First-principles data

According to r2SCAN with HSE06 band edges, Y3Si5 on top of InAlAs2(110) (remark: this method failed a lab check: a barrier's change between two contacts on one III–V crystal; this method failed a lab check: a barrier's change between two nitrides or other such compounds on Si or Ge) has an electron barrier of 0.40 eV and a hole barrier of 0.96 eV.